formula & space group & case & functional & substitutional energy [eV] \\
\hline
V3Ga2C & P4132 & Al substituting for Ga, 1 in 8 & GGA-PBEsol & -0.04 \\